Computed values

Within r2SCAN+SOC, a neutral Nb vacancy (site 1 of 2) in TaNb2WP4 (space group Pmm2) (32-atom cell) (remark: doubtful: the average over energy may be far from the value at the Fermi level itself, and can even change the other way) is found to have an electronic DOS in a window of about ±0.4 eV centered on the Fermi energy of 0.324 states/eV per atom.

Hf4FeSi (space group P4/mcc) was studied in HSE06, where its electronic DOS in a window of about ±0.4 eV centered on the Fermi energy equals 0.672 states/eV per atom.

Within v2-sregTM, Zr2NbPt9 (space group P4/mmm) (remark: doubtful: the average over energy may be far from the value at the Fermi level itself, and can even change the other way) is found to have an electronic DOS in a window of about ±0.4 eV centered on the Fermi energy of 0.691 states/eV per atom.

Sb substituting for Si in Sc3MnAl3Si2 (space group P31m) (1 in 6) was studied in LDA (remark: not the ground state), where its electronic DOS in a window of about ±0.4 eV centered on the Fermi energy equals 0.557 states/eV per atom, its DOS spin polarization near EF equals -40.43 % and its maximum site-projected spin moment equals 2.020 μ_B.

Within PBEsol, a neutral missing gold atom (next to 5 Au and 5 Mn) in Mn2Au3Al (space group P4mm) (supercell size: 24 atoms) is found to have an electronic DOS in a window of about ±0.4 eV centered on the Fermi energy of 0.561 states/eV per atom, a DOS spin polarization near EF of -40.75 %, a net spin magnetisation per cell of 32.15 μ_B and a maximum site-projected spin moment of 4.006 μ_B.

Within PBEsol, Ti3NiAgAl (space group I4/mmm) is found to have an electronic DOS in a window of about ±0.4 eV centered on the Fermi energy of 1.047 states/eV per atom, a VRH shear modulus G of 50.47 GPa, a Young's modulus E in the Hill approximation of 133.3 GPa, a ΔE_mix vs. P4/mmm Ti3Ni2Al and P4/mmm Ti3Ag2Al of 54.89 meV/atom, a polycrystalline Poisson's ratio ν (Hill average) of 0.321 and a polycrystalline P-wave velocity of 5.556 km/s.

Pd substituting for Ag (13-fold site) in Ca2ScAg3 (space group P4/mmm) (16.7% Pd) was studied in PBEsol (remark: doubtful: the k-mesh, or the interpolation on it, may be too coarse), where its electronic DOS in a window of about ±0.4 eV centered on the Fermi energy equals 0.650 states/eV per atom.

Cl substituting for O (1-fold site) in BaYP2O8 (space group P-3m1) (1 in 24) was studied in r2SCAN, where its electronic DOS in a window of about ±0.4 eV centered on the Fermi energy equals 0.664 states/eV per atom.